DFT results

Calculations on a Si dangling bond (backed by three O) with added H near the interface of nitrided SiO2 on Si(001) (d$_{int}$ = 5.9 Å (in a-SiO$_2$, from interface #1)) with DFT-HSE06 (remark: one site in one model; shallow levels aren't counted; a lower structure may be missing) yield a thermodynamically stable charge state across the entire band gap of Si of 0.00 e.

With TASK, we obtain for an O vacancy near the interface of Si4O5N2 on Si(001) (3.4 Å into the amorphous Si4O5N2 from interface 2, at a site bonded to 2 Si) (remark: one site in one model; shallow levels aren't counted) a thermodynamically stable charge state across the entire band gap of Si of 0.00 e.